Computed values

Within PET-OMat-S (machine-learned potential), Ag$_2$AuSn in Cmcm, orthorhombic is found to have an incompressibility of 77 GPa.